near-surface diffusion of O deeper into Ni/Si-terminated NiSi(010) (axes b < a < c, the most weakly bound atom of an adsorbed layer of 10.4 O atoms/nm² (6 per cell), with the others left on the surface, from its most stable site on the surface to that up to 2.15 Å deep) was studied in rev-vdW-DF2 (remark: not checked against measurements; a whole plane shifted sideways, so it may depend on the slab's size), where its overall barrier (without zero-point energy) equals 2.44 eV, its zero-point correction to the barrier equals -0.03 eV and its rate prefactor (300 °C) equals 7.3e+12 s⁻¹.
Within r²SCAN+rVV10, the etch step (*O)3SiF + HF(g) + H2O(g) → (*O)2SiF2 + *OH + H2O(g) (HF breaking the Si-O back bond, with H2O as the proton's relay; biaxially strained by -4%) on single-silanol-terminated (101) surface of α-cristobalite SiO₂ with a hydroxyl density of 4.9 nm⁻² (1.50 nm² surface cell) (remark: this method missed its lab check on barriers; a better way to the gas may need less) is found to have an overall barrier (largest rise from any state to a later one, desorption included) of 1.46 eV.
The ligand transfer F* + SiCl2(CH3)2 → Cl* + SiFCl(CH3)2, which hands Cl to a top Hf atom (originally bonded to 6 F) on (1̄11)-oriented HfF₄ surface (1.78 nm² surface cell) was studied in rev-vdW-DF2//r²SCAN+rVV10 (remark: r2SCAN+rVV10 missed its lab check on barriers; a more strongly bound state lies off this path), where its overall barrier (largest rise from any state to a later one, desorption included) equals 0.51 eV.
near-surface diffusion of O deeper into Si/Ti-terminated Ti₅Si₃(0001) (O coverage 4.2 nm⁻² (2 per cell), least strongly bound atom, lowest-energy subsurface site at depth ≤ 2.15 Å → lowest-energy site at depth 2.15–4.3 Å, others stay on the surface) was studied in rev-vdW-DF2 (remark: not checked against measurements), where its overall barrier (without zero-point energy) equals 2.13 eV, its zero-point correction to the barrier equals -0.01 eV and its rate prefactor (300 °C) equals 6.3e+12 s⁻¹.